Computed values

| formula | space group | theory | energy of mixing ΔE<sub>mix</sub> (reference states: FrAt and CsAt, both in space group Pm-3m) [meV/atom] |
|---|---|---|---|
| At<sub>2</sub>CsFr | P4/mmm, No. 123 | HSE06 | 0.744 |